{"formula": "otherwise hydrogen-terminated Si(111) surface", "case": "band of the scissor of PH2 bonded to Si (one mode per cell) at the reacting site after the step PH3(g) → PH2* + H* (at two neighbouring top atoms (bare Si and bare Si)), computational cell 1.2 nm² in area", "xc": "rev-vdW-DF2", "remark": "the product may have lower forms", "harmonic wavenumber [cm-1]": 1044}
{"formula": "β-Si3N4", "sg": "P63/m", "case": "C on Si's site next to Ge on Si's site, charge +1, C1 symmetry, local vibrational mode: the highest of 2", "xc": "PBEsol at r²SCAN's lattice", "harmonic wavenumber [cm-1]": 1272}